{"formula": "gaseous SeHMe", "case": "name: hydrido(methyl)selenium", "xc": "B2GP-PLYP-D3(BJ)//ωB97X-D3(BJ)", "vertical ionization energy [eV]": 8.91}
{"formula": "amorphous ternary oxide containing indium and gallium in a mole ratio of 3 to 1", "case": "O atom (bonded to 3 In and 1 Ga; 3.76 Å from the defect) at an O vacancy (charge +2; the missing O was bonded to 3 In; nearest metals In at 2.2 Å, In at 2.3 Å, In at 2.3 Å, In at 3.6 Å and In at 3.6 Å)", "xc": "HSE06 on r2SCAN geometries", "remark": "such values missed their lab check; a learned potential made the glass", "quadrupole coupling C_Q of ¹⁷O [MHz]": 2.55}
{"formula": "gas-phase dissociative electron attachment e⁻ + SeH(OMe) → SeH + OCH3⁻", "xc": "r2SCAN-D4//ωB97X-D3(BJ)", "remark": "not checked against measurements", "thermochemical threshold energy at 0 K [eV]": 0.57}
{"formula": "low quartz (silica)", "case": "hydrogen interstitial neighboring a gallium atom occupying a silicon lattice site, net spin 0 μB at charge 0 and 1 μB at charge -1", "xc": "DD-r2SCAN", "remark": "it has rearranged away from the named sites; one charge is never the lowest (negative U); from an extrapolated curve; such values missed their lab check", "relaxation energy (charge -1, from the geometry of charge 0) [eV]": 2.91}
{"formula": "pristine (110) surface of CsCl-type IrAl", "case": "primitive surface cell", "xc": "LAK + Boltzmann transport", "remark": "the same calculation in r2SCAN missed its lab check on pure metals", "diffuseness 1 - p of electron scattering (share of drift momentum lost, 0 if specular)": 0.286, "added resistivity times thickness per surface of a thick film (averaged over current directions) [μΩ cm nm]": 13.95, "added resistivity times thickness per surface of a thick film (current along [001]) [μΩ cm nm]": 1.50, "added resistivity times thickness per surface of a thick film (current along [1-10]) [μΩ cm nm]": 26.27, "diffuseness 1 - p of electron scattering (share of drift momentum lost, 0 if specular) (before relaxation)": 0.298, "added resistivity times thickness per surface of a thick film (if it were fully diffuse) [μΩ cm nm]": 48.82}
{"formula": "C absorbed interstitially just under the (100) surface of Rh", "case": "1.7 C atoms/nm², most stable site up to 2.15 Å deep", "xc": "rev-vdW-DF2", "remark": "this method missed its lab check on pure metals", "absorption energy (C taken from gaseous CH4 minus 2 H2, negative if exothermic) [eV]": 1.97, "energy relative to C on the surface [eV]": 1.38}
{"formula": "gaseous RhCl(CO)3", "case": "name: tricarbonylchlororhodium", "xc": "ωB97M-V//ωB97X-D3(BJ)", "Rh 4d share of the orbital emptied by vertical ionization [%]": 82, "Rh 5s share of the orbital emptied by vertical ionization [%]": 12, "root-mean-square radius of the orbital emptied by vertical ionization [Å]": 1.2}
{"formula": "diamond cubic silicon", "case": "substitutional nitrogen neighboring substitutional nitrogen, charge 0, atom: Si with 1 N at 1.83 Å and 3 Si at 2.36 to 2.42 Å, 1.8 Å from the defect", "xc": "r2SCAN ΔSCF", "remark": "such values missed their lab check; one k-point can split like atoms by about 0.3 eV; the frozen core may make Si's shifts 10 to 20% too large; r2SCAN's shift here is over 25% off that measured for like bonds", "core-level Si 2p binding-energy shift (relative to the perfect crystal) [eV]": 0.91, "initial-state part of the Si 2p shift (relative to the perfect crystal) [eV]": 0.81, "final-state (screening) part of the Si 2p shift (relative to the perfect crystal) [eV]": 0.10}
{"formula": "loss of a neutral S atom from gaseous RhS⁻ to give Rh⁻", "xc": "ωB97M-V//ωB97X-D3(BJ)", "remark": "not checked against measurements; an atom's spin-orbit lowering may be too small", "dissociation energy at 0 K [eV]": 4.17}
{"formula": "gas-phase reaction AlH2(EtCp) → AlH2(CH3) + cyclo[C(CH2)CHCHCHCH]", "xc": "r2SCAN+rVV10//PBE0-D3(BJ)", "remark": "not checked against measurements", "reaction enthalpy at 298 K [kJ/mol]": 169.4}
{"formula": "zinc blende gallium arsenide", "sg": "F-43m", "case": "arsenic self-interstitial, charge 0, spin 1/2, about Cs symmetry, nucleus: Ga with 4 As at 2.44 to 2.46 Å, 5.6 Å from the atom with the most spin, mean of 2 alike", "xc": "r2SCAN on HSE06 geometries", "remark": "the isotropic part lacks core polarization; in a test radical the isotropic part was over 25% off the all-electron value", "isotropic ⁶⁹Ga hyperfine coupling a [MHz]": 35.1, "axial ⁶⁹Ga hyperfine coupling b (A∥ = a + 2b) [MHz]": 4.23}
{"formula": "gaseous ReO", "case": "name: rhenium monoxide", "xc": "r2SCAN-D4//ωB97X-D3(BJ)", "remark": "not checked against measurements; a ground state's spin is unsure; lacks the spin-orbit correction", "adiabatic ionization energy [eV]": 8.22, "vertical electron affinity [eV]": 1.51, "adiabatic electron affinity [eV]": 1.62}
{"formula": "gas-phase reaction WCl3(OiPr)3 → WCl2(OiPr)3 + Cl", "xc": "r2SCAN-D4//PBE0-D3(BJ)", "remark": "the functionals disagree widely", "bond dissociation enthalpy at 298 K [kJ/mol]": 325.7}
{"formula": "reactant complex of the gas-phase oxidative addition Mo(CH2CHCH2)Cp(CO) + CH3CH2I → Mo(CH2CHCH2)(C2H5)CpI(CO)", "case": "singlet", "xc": "ωB97X-D3(BJ)", "entropy at 298 K and 1 bar relative to the separated reactants [J/(mol K)]": -183.9, "total Hirshfeld charge on the first reactant's atoms [e]": -0.20}
{"formula": "amorphous Si3N4 with 4.3 NH2 and 4.3 NH per nm²", "case": "reaction Ru(tmm)(CO)3 → Ru(tmm)(CO)2* + CO (Ru(tmm)(CO)3 = tricarbonyl(trimethylenemethane)ruthenium) at a full inhibitor layer of benzenethiol (bound by PhSH + NH2* → C6H5S* + NH3; 3.4 per nm²), 1.16 nm² cell", "xc": "rev-vdW-DF2//r2SCAN+rVV10", "remark": "not checked against measurements; a higher saddle may lie on the way; from a constrained structure, not a true saddle; its edge-sharing tetrahedra may be unusually reactive; one patch of a glass that a learned potential made; the slab has a lower form", "transition-state energy (relative to the separated reactants) [eV]": 2.69, "activation barrier (from the adsorbed state) [eV]": 3.11, "shift of the transition-state energy by the inhibitor (inhibited less uninhibited surface, each at its best site) [eV]": 1.70}
{"formula": "bare (110) face of NiAl", "case": "reaction Hf(NMe2)4 → Hf(NMe2)3* + NMe2* (Hf(NMe2)4 = tetrakis(dimethylamido)hafnium), 0.92 nm² cell", "xc": "RPBE//r2SCAN+rVV10", "remark": "not checked against measurements", "reaction energy (from the separated reactants to the adsorbed products) [eV]": 1.39}